Computed values

| crystal | space group | case | method | theoretical widest gap near the Fermi level [eV] | theoretical gap between filled and empty levels [eV] |
|---|---|---|---|---|---|
| GeSi3C3Sn | C2 | B substituting for C (site 4 of 4), 1 in 12 | r²SCAN | 0.489 | 0.000 |